formula; system; method; remark; result
hcp Zr (10-14)[1-210] symmetric tilt grain boundary; -; r2SCAN meta-GGA; not checked against measurements; ideal brittle fracture energy of the perfect lattice on the GB planes 3.73 J/m2
non-crystalline Si3N4 with 4.3 surface NH2 and 4.3 surface NH per square nanometer; "reaction N-H* + MoCl5 → N-MoCl4* + HCl at a full inhibitor layer of benzoic acid (bound by PhCOOH + NH2* → C7H5O2* + NH3; 4.3 per nm²), slab cell with a surface area of 1.16 nm²"; r²SCAN+rVV10; "an unconfirmed saddle; one patch of a glass that a learned potential made; the slab has a lower form"; "transition-state Bader charge of the reacting H atom 0.47 e; transition-state Bader charge of the reacting Mo atom 2.10 e; transition-state Bader charge of the reacting Cl atom -0.62 e"
slab of hexagonal wurtzite Al0.67Sc0.33N(0001) in contact on both sides with the N-terminated surface of short-circuited WN(0001) electrodes; 8 cation planes thick, ordered alloy with zigzag chains of the rarer cation, NiAs-type WN strained to fit the film, abrupt single-domain model, at the interface that the polarization points toward; r²SCAN+rVV10; "not checked against measurements; an electrode reconstructed"; "surface density of contacts between the film's Al and the electrode's N 7.2 per nm²; shortest Al(film)–N(electrode) distance 2.04 Å; ⟨d⟩ of Al(film)–N(electrode) contacts 2.05 Å; surface density of contacts between the film's Sc and the electrode's N 7.2 per nm²; shortest Sc(film)–N(electrode) distance 2.28 Å; ⟨d⟩ of Sc(film)–N(electrode) contacts 2.31 Å"
freestanding ZrO2 membrane with (010) faces and 6 cation layers, derived from the antipolar orthorhombic Pbca polymorph; Miller indices referred to a 10.1 × 5.3 × 5.1 Å cell, under +3% biaxial strain, clean surfaces; r²SCAN+rVV10; "the same calculation in HSE06 missed its lab check; it may have no barrier to the lower form; only metastable; the k-mesh can miss a band edge"; ionisation energy from the bulk band edge (mean of both faces) 8.12 eV